Computed values

Formula  Space group  Case  Functional  Remark  Result
TiTaN2  I41/amd  Cd substituting for Ti (CdTi), atomically ordered alloy  RPBE on r²SCAN geometries  not checked against measurements  Cd impurity formation energy, referenced to bulk Cd and bulk Ti 5.22 eV
ZrSi2  Cmcm  S at an interstitial site (S_{i}), ground-state configuration, S kicks out Si and occupies its site, 3 Si + 4 Zr neighbours, host Si off lattice sites, μ_S from S2(g)  r²SCAN  not checked against measurements  energy of solution ΔE_sol (ZPE not included) 2.56 eV; zero-point-corrected energy of solution ΔE_sol 2.58 eV
Ta  Im-3m  Os on Ta's site  optB86b-vdW on r²SCAN geometries  not checked against measurements  solution energy of Os relative to bulk Os -1.21 eV
Ir  Fm-3m  Os at a substitutional site (OsIr)  RPBE on r²SCAN geometries  not checked against measurements  solution energy of Os relative to bulk Os 0.00 eV
Nb2N  P-31m  Ta substituting for Nb (TaNb)  r²SCAN  not checked against measurements  Ta impurity formation energy, referenced to bulk Ta and bulk Nb 0.01 eV
TiSi  Pnma  interstitial Al  optB86b-vdW on r²SCAN geometries  not checked against measurements; it pushes an atom of Si off its site  solution energy of Al relative to bulk Al 4.10 eV
an extra Mn atom in porous organosilicate glass (SiCOH) with two methyl groups to three Si  -  charge +1, Fermi level at mid-gap, mean over cells' lowest sites  r²SCAN+rVV10 on r²SCAN geometries  not checked against measurements; the glass is a bond-switching model  solution energy referenced to bulk Mn 2.24 eV; incorporation energy relative to an isolated Mn atom -1.22 eV
WN  Pm-3m  K substituting for W (KW)  optB86b-vdW on r²SCAN geometries  not checked against measurements  K impurity formation energy, referenced to bulk K and bulk W 7.30 eV
Pd  Fm-3m  I at an interstitial site (I_{i}), minimum-energy position, for HI decomposing to dissolved I and free H2  RPBE on rescaled r²SCAN geometries  not checked against measurements; run without spin, though r2SCAN would give the crystal moments; the small cell strains the interstitial, raising its energy  energy of solution ΔE_sol (ZPE not included) 4.17 eV; solution energy E_sol with r²SCAN ZPE 4.20 eV
RuO2  P42/mnm  chlorine trapped by the oxygen vacancy, Cl neighbouring 3 Ru and 5 O, vacancy creation included, Cl from HCl precursor giving off H2, O removed to its elemental phase  RPBE on rescaled r²SCAN geometries  not checked against measurements; run without spin, though r2SCAN would give the crystal moments  energy of solution ΔE_sol (ZPE not included) 3.56 eV; solution energy E_sol with r²SCAN ZPE 3.58 eV
HfB2  P6/mmm  Mo at an interstitial site (Mo_{i})  optB86b-vdW on r²SCAN geometries  not checked against measurements; may not be converged with the cell's size; it pushes an atom of B off its site  solution energy of Mo relative to bulk Mo 12.83 eV
NbN  P-6m2  Cd substituting for Nb (CdNb)  r²SCAN  not checked against measurements; a structure wasn't relaxed in its final electronic state  Cd impurity formation energy, referenced to bulk Cd and bulk Nb 5.28 eV
WO3 in the amorphous state  -  one H2 molecule, most stable location in one simulation box, center-to-nearest-atom distance in undisturbed glass: 2.9 Å, shortest contact: H···O 2.67 Å  PBE0-D3(BJ) on r²SCAN+rVV10 geometries  not checked against measurements; a learned potential made the glass; its cells are open ones, with large voids; a structure isn't fully relaxed  energy of solution from the gas phase (negative if energetically favourable) -0.14 eV
GeS2 in the amorphous state  -  one CO2 molecule, most stable location in one simulation box, center-to-nearest-atom distance in undisturbed glass: 1.25 Å, shortest contact: O···S 3.12 Å  rev-vdW-DF2 on r²SCAN+rVV10 geometries  not checked against measurements; a learned potential made the glass; a structure isn't fully relaxed  energy of solution from the gas phase (negative if energetically favourable) -0.27 eV
MgSiO3 in the amorphous state  -  one He atom, most stable location in one simulation box, center-to-nearest-atom distance in undisturbed glass: 2.37 Å, shortest contact: He···O 2.48 Å  r²SCAN on r²SCAN+rVV10 geometries  not checked against measurements; a learned potential made the glass  energy of solution from the gas phase (negative if energetically favourable) 0.15 eV
extra Ga atom in amorphous SiO2 with one OH group per six Si  -  charge state 0, averaged over the lowest-energy site in each cell  r²SCAN  not checked against measurements; the glass is a bond-switching model  solution energy referenced to bulk Ga 1.71 eV; incorporation energy relative to an isolated Ga atom -1.12 eV